Formula	Symmetry	System	Functional	Remark	Result
Ag4Br5F2	C2/m, No. 12	-	r2SCAN+rVV10	-	exfoliation energy 21.1 meV/Å²; exfoliation energy 47 meV per atom; monolayer DOS at E_F 0.41 per eV per atom; monolayer work function 6.23 eV; M_tot (monolayer) 0.36 μB per formula unit
HoNiGe2	Cmcm	(131) surface, ending in Ni over Ge	r2SCAN	-	surface formation energy 1.07 J/m²
Cu2CdGeTe1.5Se2.5	I-42m	random alloy	r2SCAN+rVV10	-	mean Cu–Te NN distance 2.55 Å; mean Cu–Se NN distance 2.41 Å; mean Cd–Te NN distance 2.80 Å; mean Cd–Se NN distance 2.67 Å; mean Ge–Te NN distance 2.60 Å; mean Ge–Se NN distance 2.42 Å
Ca2CuFeO3Se	P4/nmm, No. 129	(001) surface, terminated by half a plane of Cu, with Se beneath	r2SCAN	-	calculated E_gap at the surface 0.79 eV
Zn4B6O12Se	I-43m, No. 217	(110) surface, terminated by half a plane of B, with 2 O beneath	r2SCAN	-	surface formation energy 1.38 J/m²
Sb3O4F	P21/c, No. 14	-	r2SCAN	-	energy above the hull (EAH) 0.0 meV per atom; cohesive energy per atom 4.09 eV per atom; ρ 5.36 g/cm³; E_form (SOC) -1.587 eV per atom
VOF3	P21/c	interstitial H, in equilibrium with the phases into which the crystal would decompose	r2SCAN+rVV10 with HSE06 band edges	-	formation energy in the +1 charge state with the Fermi level at the valence band maximum -2.93 eV; formation energy in the 0 charge state with the Fermi level at the valence band maximum 0.68 eV
SrSeO3	P21/m	Er on Sr's site	r2SCAN with HSE06 band edges	4f levels left out	(1+/0) thermodynamic transition level above the valence band edge 3.44 eV; (1+/0) thermodynamic transition level below the conduction band edge 1.70 eV